Calculated properties

When the reaction Ru(dmbd)(CO)3 → Ru(dmbd)(CO)2* + CO (Ru(dmbd)(CO)3 = tricarbonyl(2,3-dimethylbutadiene)ruthenium) on m-HfO₂(1̄11) with surface hydroxyls present as bridging OH (2.3 nm⁻²) and terminal OH (2.3 nm⁻²) (1.31 nm² cell) is calculated with r²SCAN+rVV10 (remark: this method missed its lab check on barriers), the activation barrier (from the adsorbed state) is 1.55 eV and the transition-state energy (relative to the separated reactants) is 0.42 eV.

When the reaction MoOCl4 → MoOCl4* (with its Mo=O added across a bond of the surface's Si, which opens) on OCH₃-terminated α-cristobalite SiO₂(101) (4.9 OCH₃/nm²) (1.63 nm² cell) is calculated with r²SCAN+rVV10 (remark: this method missed its lab check on barriers), the activation barrier (from the adsorbed state) is 3.02 eV and the transition-state energy (relative to the separated reactants) is 2.29 eV.

We ran transition-state theory on r²SCAN+rVV10 on MoCl5 adsorbed on a full inhibitor layer of pentanenitrile (bound by BuCN → C5H8N* + ½ H2; 2.8 per nm²) on bare TiN(100) (1.78 nm² cell) (remark: not checked against measurements; with estimated vibrations) and found that its Arrhenius activation energy of molecular desorption (400 °C) is 3.69 eV, its log10 of the prefactor of molecular desorption in s⁻¹ (400 °C) is 19.3, its log10 of the rate constant of molecular desorption in s⁻¹ (250 °C) is -16.3, its log10 of the rate constant of molecular desorption in s⁻¹ (400 °C) is -8.4 and its log10 of the rate constant of molecular desorption in s⁻¹ (550 °C) is -3.4.